r²SCAN gives La on Zr's site next to Sc on Hf's site in HfZrO4 (Pc) (polar orthorhombic phase, Hf and Zr in alternate (001) planes, charge 0, atom: Zr with 8 O at 2.00 to 2.47 Å, 3.7 Å from the defect) a ground-state Bader charge of Zr of 2.65 e and a change in Zr Bader charge relative to the perfect crystal of -0.02 e.